Calculated properties

## amorphous In-Ga-Zn oxide (In:Ga:Zn = 2:2:1), metal atom (of those within 4 Å) whose 1s level changes most at interstitial H (charge +1)
LAK ΔSCF on r2SCAN geometries results
remark: not checked against measurements; a learned potential made the glass; without the cell's charged background, about 0.2 eV higher per unit of positive charge; some sites include a lasting rearrangement of the glass
Zn 2p core-level binding energy shift relative to the Zn average in the defect-free film (maximum over 10 sites where the atom is Zn): 0.74 eV